DFT results

trigonal VWTa<sub>2</sub>S<sub>8</sub> [P3m1] was studied in r2SCAN+rVV10, where its formation energy equals -1.14 eV/atom. trigonal CdHgMgTe<sub>3</sub> [P3m1] was studied in PBEsol, where its formation energy equals -0.44 eV/atom. Within MACE-MPA-0 (machine-learned potential), monoclinic Ga<sub>4</sub>Al<sub>2</sub>SbPAs<sub>4</sub> [Cm] is found to have a formation energy of -0.36 eV/atom. CrRh4CuAl2 [P4/mmm] was studied in LDA, where its formation energy equals -0.53 eV/atom. triclinic C<sub>16</sub>H<sub>4</sub>Cl<sub>4</sub>Bi<sub>4</sub> [P-1] was studied in rVV10, where its formation energy equals 0.29 eV/atom. trigonal AuPd<sub>2</sub>Te<sub>6</sub> [P-31m] was studied in PET-OMat-S (machine-learned potential), where its formation energy equals -0.27 eV/atom. monoclinic AlIn<sub>2</sub>As<sub>3</sub> [Cm] was studied in LDA (remark: doubtful: it includes the strain energy of another functional's geometry), where its formation energy equals -0.28 eV/atom. Within MACE-MPA-0 (machine-learned potential), cubic AsS (arsenic(II) sulfide) [Fm-3m] (remark: doubtful: it includes the strain energy of another functional's geometry) is found to have a formation energy of 0.23 eV/atom. In the lab, AsS (α, realgar, P21/c) shows a formation enthalpy of -31.8 kJ/mol (298.15 K).